Calculated properties

At the GW (G₀W₀@r²SCAN) level, HgCu₂SiSe₂S₂ (Fmm2) shows a calculated bandgap energy of 0.8 eV.
At the PET-OMAD-S (machine-learned potential) level, InZr₂ (P6₃/mmc) shows an elastic constant C44 of 40.10 GPa, a ν_VRH of 0.305, a polycrystalline longitudinal elastic wave velocity vl of 4.599 km s⁻¹, a polycrystalline transverse sound velocity of 2.436 km s⁻¹ and a Debye temperature ΘD from the average sound velocity of 291.1 K.
According to DD-PBE0, GaIn₂YN₄ (Pmm2) has a calculated bandgap energy of 1.8 eV.
At the r²SCAN+rVV10 level, LaCoAl5 (P4/mmm) shows a DOS within ~0.2 eV of EF of 0.255 states/eV per atom.
At the r²SCAN+SOC level, Al₂RhRu₂Ti (Cmmm) shows an E_f of -0.9 eV/atom.
According to r²SCAN, WPd2 (Immm) (+3% biaxial strain in the (001) plane, other dimensions held) has a lowest optical phonon frequency at Γ (imaginary shown as negative) of 95.27 cm-1.
At the GGA-PBEsol level, Cu₂Zr₂GeSiSb₂ (P4̄m2) shows an elastic constant C33 of 128.6 GPa, an elastic constant C44 of 57.20 GPa, a ν_VRH of 0.296, a polycrystalline longitudinal elastic wave velocity vl of 4.965 km s⁻¹, a polycrystalline transverse sound velocity of 2.673 km s⁻¹ and a Debye temperature ΘD from the average sound velocity of 339.5 K.
At the HSE level, ZnCoZrSc (P4mm) shows a lowest optical phonon frequency at Γ (imaginary shown as negative) of 142.9 cm-1.
According to LDA, Mg2C3 (C2/m) (+3% biaxial strain in the (100) plane, other dimensions held) has an energy relative to the unstrained structure of 13.78 meV/atom and an average in-plane stress (tensile positive) of 6.601 GPa.
According to HSE, HgZn₃Ti₄ (I4/mmm) has a DOS within ~0.2 eV of EF of 0.354 states/eV per atom, a DOS spin polarization near EF of 7.21 % and a highest spin magnetic moment among all atomic sites of 0.894 μB.
At the HSE level, FeCaOS (P2₁) (biaxially strained by +2.4% in the (100) plane, cell otherwise fixed) shows a ⟨dNN⟩ of 2.168 Å, a shortest center-to-vertex distance in the Ca coordination polyhedron of 2.332 Å and a longest Ca bond length in the first coordination shell of 2.342 Å.
At the SOGGA level, CoAgCuBr₄ (I4̄) (+3% uniaxial deformation along [110]) shows a highest spin magnetic moment among all atomic sites of 2.272 μB, an energy relative to the unstrained structure of 1.161 meV/atom and a σ (uniaxial, tension positive) of 0.511 GPa.
At the r²SCAN+rVV10 level, Ta2Si (P-3m1) shows a cell volume per atom of 17 Å³/atom.
At the evGW@r²SCAN level, B₃NP₂ (Imm2) (+1.2% uniaxial deformation along [001]) shows a calculated bandgap energy of 1.8 eV.
According to LDA, Zr4C3N (Cmmm) has a cell volume per atom of 12 Å³/atom.
At the Stillinger-Weber (force field) level, CdZn₂HgSSe₃ (Cm) (biaxially strained by +1.5% in the (001) plane, cell otherwise fixed) shows an energy relative to the unstrained structure of 5.001 meV/atom and an average in-plane stress (tensile positive) of 2.138 GPa.
At the vdW-DF3-opt2 level, NaBO2 (Cmc21) (+1.5% uniaxial strain along [010]) shows an energy relative to the unstrained structure of 0.647 meV/atom and a σ (uniaxial, tension positive) of 1.010 GPa.
At the r²SCAN+rVV10 level, Mo₃TeS₂Se₃ (Cm) shows an average distance between S and its 3 nearest neighbours of 2.403 Å and an average distance between Te and its 3 nearest neighbours of 2.716 Å.
At the r²SCAN level, GaAcF₆ (R3̄m) (pressurized to 8 GPa) shows a static dielectric constant of 10.
According to WC, Mg₂SiGeAs₄ (I4̄) has a bulk modulus B of 59 GPa.
At the LDA level, Al₄GaP₄Sb (R3m) (remark: doubtful: the gap is so narrow that the bands may be crossed or inverted) shows a calculated lowest direct band-gap energy E_dir of 0.238 eV.
According to GGA-PBEsol, Cd2SiO4 (I4/mmm) has a calculated bandgap energy of 0.7 eV.
At the GAM level, CuAgLa₂ (P4/mmm) shows an E_f of -0.1 eV/atom.
At the PBEsol+DMFT level, AgVSi₂ (P4/mmm) shows a largest lasting magnetic moment of any d shell in the paramagnetic regime of 0.281 μB, a maximum short-time (τ = 0) d-shell moment of 1.834 μB and a quasiparticle mass renormalization of 1.221.
According to GGA-PBEsol, Ga₃AuMg₃Ge₂ (P6̄2m) has an electron-phonon resistivity at 300 K of 22 uOhm cm.
According to GGA-PBEsol, Sb3AlNAs3 (Cm) (+3% biaxial strain in the (001) plane, other dimensions held) has an energy relative to the unstrained structure of 11.54 meV/atom and an average in-plane stress (tensile positive) of 2.401 GPa.
According to GGA-PBEsol, Tl₂Ca₂SrAs₄ (C2/m) (lattice parameters set to SrCa₂In₂As₄ values) has a DOS within ~0.2 eV of EF of 0.082 states/eV per atom.
According to WC, AuSrBaSb (F4̄3m) has a hole effective mass (harmonic mean over directions) of 0.261 m0.
At the PET-OMAD-S (machine-learned potential) level, Nb₅Si (Cmmm) shows an E_f of -0.2 eV/atom.
At the GGA-PBEsol level, Bi₂Cd₂NaK (P4mm) (lattice parameters set to KNaMg₂Bi₂ values) (remark: without LO-TO splitting) shows a top zone-centre optical mode of 134 cm-1.
According to PET-MAD-S 1.6 (machine-learned potential), V₃P (Pm3̄n) has a polycrystalline longitudinal elastic wave velocity vl of 7.179 km s⁻¹, a polycrystalline transverse sound velocity of 4.124 km s⁻¹ and a Debye temperature ΘD from the average sound velocity of 594.0 K.
At the evGW0@PBEsol level, HgNa₂Se₂ (I4/mmm) (biaxial ε∥ = -1.6%, (001) plane) shows a calculated bandgap energy of 2.6 eV.